Computed values

Q: What does r2SCAN+rVV10 give for Al-substituted rutile TiO2 (8-f.u. supercell, 2 Al_Ti, 1 oxygen vacancy) (lowest arrangement found, (110) film strained 50% of the way to the lattice of SnO2, space group P1) (remark: not checked against measurements)?
A: The effective number of nearest neighbors around Ti is 5, the maximum Ti displacement from the ideal position is 0.42 angstrom and the maximum O displacement from the ideal position is 0.30 angstrom.

Q: What does r²SCAN give for an O atom (bonded to 2 In, 1 Ga and 1 Zn; to 1 In, 1 Ga and 1 Zn without the defect; 2.64 Å from the defect) at interstitial H (charge -1; as H on metal; nearest metals Zn at 1.7 Å, In at 1.9 Å, Ga at 2.4 Å, Zn at 3.2 Å and In at 3.3 Å) in amorphous In-Ga-Zn oxide (In:Ga:Zn = 3:1:2) (remark: not checked against measurements; a learned potential made the glass; usually not the lowest form at this charge; without the cell's charged background, about 0.2 eV higher per unit of positive charge; with the core hole its sign may differ)?
A: The initial-state chemical shift of the O 1s binding energy from its mean in the defect-free film is -0.37 eV and the change in the atom's initial-state O 1s binding energy on introducing the defect is -0.22 eV.

Q: What does r2SCAN+rVV10 give for one Y atom on free-standing monolayer 1H-MoTe2 with two Te vacancies, one in each face and as close as they can be (remark: not checked against measurements; leaving the opening costs more)?
A: The cross-layer diffusion barrier from the global-minimum site is 1.06 eV.

Task: estimate the PBEsol on HSE06 geometries result for a complex of a vacancy on the B sublattice and a vacancy on the N sublattice (V_B–V_N) in c-boron nitride (charge +1, spin 1/2, about Cs symmetry, nucleus: B with 4 N at 1.52 to 1.58 Å, 1.52 Å from the atom with the most spin, mean of 2 alike).
Answer: isotropic ¹¹B hyperfine coupling constant -11.5 MHz, dipolar hyperfine coupling T of ¹¹B (A∥ = a_iso + 2T) 2.33 MHz, boron-11 quadrupole coupling constant (QCC) -0.69 MHz and atomic spin population (Voronoi partitioning) 0.001 electrons

Q: What does PBEsol on HSE06 geometries give for N on O's site next to a vacancy of O in α-Al2O3 (R-3c) (charge +2, spin 1/2, about C1 symmetry, nucleus: Al with 4 O at 1.75 to 1.96 Å and 1 N at 1.86 Å, 1.86 Å from the atom with the most spin) (remark: the sign means little, as η is near 1)?
A: The ²⁷Al CQ is 7.58 MHz.

Q: What does a collision-limit estimate on r2SCAN-D4//PBE0-D3(BJ) give for the gas-phase reaction Ir(allyl)(chd) → Ir(allyl) + chd (chd: 1,3-cyclohexadiene) (remark: not checked against measurements)?
A: The upper bound on log10(k∞/s⁻¹) at 200 °C is -16.5, the upper bound on log10(k∞/s⁻¹) at 300 °C is -10.2 and the upper bound on log10(k∞/s⁻¹) at 400 °C is -5.8.

Q: What does LAK on r2SCAN geometries give for a Ga atom (neighbours O at 1.80, 1.86 and 1.88 Å; nearest metal Zn at 2.79 Å; 1.78 Å from the defect) with the most spin in its sphere at an O vacancy (charge +1; the missing O was bonded to 2 In and 1 Ga; nearest metals Ga at 1.8 Å, In at 2.3 Å, In at 2.6 Å, Zn at 2.7 Å and Ga at 3.1 Å) in low-density amorphous InGaZnO4 (4.75 g/cm³) (remark: not checked against measurements; a learned potential made the glass; the isotropic part lacks core polarization; this form is never the stable one in HSE06)?
A: The a_iso for ⁶⁹Ga is 1811 MHz, the gallium-69 principal hyperfine value of least magnitude is 1742 MHz, the principal value of A(⁶⁹Ga) with the second-largest magnitude is 1743 MHz and the gallium-69 principal hyperfine parameter A of largest magnitude is 1947 MHz.

Task: estimate the ωB97X-D3(BJ) result for gaseous TiCl(NMe2)⁺ (doublet, cation of: chloro(dimethylamido)titanium).
Answer: stockholder (Hirshfeld) charge on Ti 0.87 e, stockholder (Hirshfeld) charge on Cl -0.11 e, q_Hirshfeld(NMe2) 0.24 e, Ti Hirshfeld spin population 1.03, Cl Hirshfeld spin population 0.01 and Hirshfeld spin on the dimethylamide ligand -0.04

Q: What does r2SCAN with HSE06 band edges give for interstitial Ti (Ti_i) in cubic yttrium oxide (remark: a lower state may be missing; less sure for a partly filled d or f shell; an unsure finite-size correction; the host's gap may be too narrow)?
A: The (4+/3+) CTL above the VBM is 2.57 eV, the (4+/3+) CTL below the CBM is 3.08 eV, the (3+/2+) CTL above the VBM is 2.94 eV and the (3+/2+) CTL below the CBM is 2.71 eV.

Task: estimate the GGA-PBEsol result for B impurity at the hcp-Ru Σ13(31-40)[0001] STGB (one solute atom per 0.83 nm²) (remark: only its sign in r2SCAN was checked against measurements).
Answer: effect of solute on work of separation, per solute atom, Rice-Wang (positive = cohesion-enhancing, negative = embrittling), ground-state solute site on either fracture surface 0.02 eV

Task: estimate the r²SCAN result for a complex of substitutional B and interstitial H (B_Ge–H_i) in germanium (at the measured lattice, charge 0, C3v symmetry, atom: the defect's H, with 1 B and 1 Ge as neighbours).
Answer: Einstein wavenumber ν̃_E in the stiffest direction with the remaining atoms held fixed 1862 cm-1, Einstein wavenumber along the intermediate principal axis (all other atoms fixed) 493 cm-1 and single-atom vibrational frequency in the softest direction with all other atoms frozen 488 cm-1

Q: What does RPBE//rev-vdW-DF2 give for the H-elimination step cyclo[C(CH2CH3)CH2CH2CH2CHCH]* → cyclo[C(CH2CH3)CH2CH2CHCHCH]* + H* on an Mo(111) slab?
A: The activation barrier relative to the adsorbed reactant is 0.27 eV.